First-principles data

compound, space group, system, functional, remark, result
gaseous MoFCl, -, name: chlorofluoromolybdenum, ωB97X-D3(BJ), -, "harmonic vibrational wavenumber (mode 1 of 3, in increasing order) 106 1/cm; harmonic vibrational wavenumber (mode 2 of 3, in increasing order) 404 1/cm; harmonic vibrational wavenumber (mode 3 of 3, in increasing order) 655 1/cm"
(0001) surface of β-Si3N4 covered by 6.0 NH2 and 6.0 NH per nm², -, "reaction N-SiH2I* + NH3 → N-SiH2(NH2)* + HI (co-reactant's ligand exchange; following N-H* + SiH2I2 → N-SiH2I* + HI; the grafted Si is bonded to one NH of the surface), 1.50 nm² simulation cell", ωB97M-V//r2SCAN+rVV10 with a CCSD(T) cluster correction, not checked against measurements, "binding energy before reaction (negative if bound) -0.29 eV; energy change on going from the separated reactants to the separated products 0.44 eV; ΔE_rxn from the separated reactants to the adsorbed products, prior to desorption -0.41 eV; desorption energy of the gaseous product 0.85 eV"
free-standing (01-12)-cut membrane of corundum-structured Al2O3 (R-3c) comprising 6 cationic layers, -, "4.8 x 4.8 x 13.0 Å reference cell for hkl, uncovered surfaces", r2SCAN+rVV10, not checked against measurements, "CN_eff (cation layer 1 from the surface, two-face average) 4.8; CN_eff (cation layer 2 from the surface, two-face average) 5.8; CN_eff (cation layer 3 from the surface, two-face average) 5.8"
wurtzite GaN, P63mc, "Ga vacancy, in the q = -3 charge state", r2SCAN, "such values missed their lab check, which had only other elements", "mean initial-state Ga 2p binding energy shift of 12 atoms at 3.1 Å from the defect centre, relative to the pristine crystal -1.41 eV"
the gas-phase dissociation Mo(CO)4(PH3) → Mo(CO)4 + PH3, -, -, PBE0-D3(BJ)//ωB97X-D3(BJ), not checked against measurements, bond cleavage energy at 0 K 1.40 eV
Mg-doped tetragonal (P42/nmc) HfO2 with Mg on 3.12% of cation sites and compensating vacancies on 1.56% of O sites, -, "polar-phase (111) in-plane lattice, ε∥ = -2%, this phase in its lowest-energy epitaxial orientation, single quasirandom Hf31MgO63 supercell", LDA, "the same calculation in r2SCAN+rVV10 missed its lab check; the tetragonal cell is distorted, and is tetragonal only on average", relative energy (polar Pca2_1 film = 0) 24.6 meV per formula unit
gaseous SbMe2, -, name: dimethylantimony, ωB97M-V without VV10//ωB97X-D3(BJ), not checked against measurements, average static electronic dipole polarizability 10.8 Å3
the aqueous cleavage of the Si-N bond of SiF3-NHSiH3 (a cluster model of silicon nitride) by water (helped by NH4⁺), -, "3 further explicit waters, etchant at 1 mol/L, associative path", ωB97M-V/SMD//B3LYP-D4, this method missed its lab check, "Eel(reactant complex) − Eel(separated reactants) -28.2 kJ/mol; relative electronic energy of TS1 (Si–O bond forming, separated reactants = 0) -28.5 kJ/mol; electronic energy ΔE of the first intermediate (an adduct) with the separated reactants as zero -50.4 kJ/mol; electronic energy of the second transition state (hydrogen transfer) with respect to the isolated reactants -41.6 kJ/mol; electronic energy ΔE of intermediate 2 (adduct) referenced to the free reactants -50.7 kJ/mol; ΔEel of the H-transfer transition state TS3 vs. separated reactants -43.7 kJ/mol"
perovskite-structured SrSnO3, -, "(110)-oriented film under -2% biaxial strain, Pnma phase", r2SCAN+rVV10, not checked against measurements, relative contribution of O orbitals to the VB edge 0.95; O-projected weight of the conduction band edge 0.49; Sn-projected weight of the conduction band edge 0.47; Sr-projected weight of the conduction band edge 0.05
polar Pca2₁ Hf0.5Zr0.5O2 containing Y on 6.25% of cation sites together with compensating O-site vacancies on 1.56% of O sites, -, "polar-phase (001) in-plane lattice, ε∥ = 0%, this phase in its lowest-energy epitaxial orientation, single quasirandom Hf15Zr15Y2O63 supercell", r2SCAN, not checked against measurements, shortest edge length of the pseudo-cubic unit cell 5.067 Å; intermediate axis length of the pseudocubic unit cell 5.106 Å; largest pseudocubic lattice parameter 5.278 Å
η2-CuAl, C2/m, "r²SCAN geometry, b < c < a setting", LAK + Boltzmann transport with a constant mean free path, not checked against measurements, transverse orbital magnetoresistance ratio averaged over three axes for field times mean free path of 100 T nm 1.7 %; transverse orbital magnetoresistance ratio averaged over three axes for field times mean free path of 1000 T nm 33 %; ordinary (orbital) longitudinal magnetoresistance averaged over three axes at a field–mean-free-path product of 100 T nm 0.86 %; ordinary (orbital) longitudinal magnetoresistance averaged over three axes at a field–mean-free-path product of 1000 T nm 17 %
the reaction SiHF2* → SiHF* + F* on Si-terminated C54-TiSi2(111), -, -, rev-vdW-DF2, this method missed its lab check, energy barrier for the surface reaction from the adsorbed initial state 0.37 eV